Formula; Case; Theory; Remark; Result
Pt2Si(101) (I4/mmm)/AlF3(01-12) (R-3c) interface; -; r2SCAN+rVV10; this method failed a lab check: work of separation; work per unit area to separate the interface into two free surfaces 0.31 J/m2
Fe2B(211) (I4/mcm)/As2Te3(201) (C2/m) interface; -; r2SCAN+rVV10; -; "shortest interatomic distance across the interface 2.10 Å; interface dipole 0.23 eV"
film of Ag(111) on Sr-terminated SrZrO3(101) (orthorhombic perovskite structure); -; r2SCAN+rVV10; this method failed a lab check: a work of adhesion's change between two substrates; "reversible work per unit area to separate the interface into two free surfaces 0.71 J/m2; work of adhesion Wad (at most 2γ_metal) 0.71 J/m2; θc 115 °"
Cu2GeTe3(010) (Imm2) on top of RuP2(101) (Pnnm); -; r2SCAN+rVV10 with HSE06 band edges; this method failed a lab check: a barrier's change between two metals on one substrate; "n-type Schottky barrier 0.62 eV; p-type Schottky barrier 0.42 eV"
Hg0.5Zn0.5S0.0625Se0.4375Te0.5/Cd0.4375Mg0.5625Se0.75Te0.25 on ZnTe(001); -; HSE06 + spin-orbit coupling; -; "conduction-band offset (Cd0.4375Mg0.5625Se0.75Te0.25 minus Hg0.5Zn0.5S0.0625Se0.4375Te0.5) 0.785 eV; valence-band offset (Hg0.5Zn0.5S0.0625Se0.4375Te0.5 minus Cd0.4375Mg0.5625Se0.75Te0.25) 0.640 eV; calculated energy gap of Hg0.5Zn0.5S0.0625Se0.4375Te0.5 0.677 eV; calculated energy gap of Cd0.4375Mg0.5625Se0.75Te0.25 2.102 eV"
interfacial H interstitial, MoSi2(110) on Si(111); 1.95×10¹⁴/cm²; DFT-HSE06; "an idealized interface; the same calculation in r2SCAN failed its lab check"; "electron barrier height 0.20 eV; SBH for holes 0.95 eV"
ZrSi2 contact to Si(100), with Ga segregation; -; DFT-r2SCAN; -; γ_int 0.92 J/m2
YSi2(10-10) (P6/mmm)/CuAl(001) (C2/m) interface; -; r2SCAN+rVV10; -; "work per unit area to separate the interface into two free surfaces 3.09 J/m2; shortest interatomic distance across the interface 2.34 Å; work function of YSi2 minus that of CuAl 0.07 eV"